First-principles data

At the r²SCAN-D4//ωB97X-D3(BJ) level, the gas-phase dissociation Au(OH) → Au + OH (remark: not checked against measurements) shows a ΔE_diss(0 K) of 2.49 eV.

At the r2SCAN meta-GGA level, Hf substituting for Nb at the unstable stacking fault for 1/2[1-11] slip on (110) in Nb in Im-3m (remark: not checked against measurements) shows an E_seg at the site nearest the fault plane, negative for binding of -0.188 eV and a Δγ per 1% of sites (dilute random solution estimate) of -6.3 mJ/m².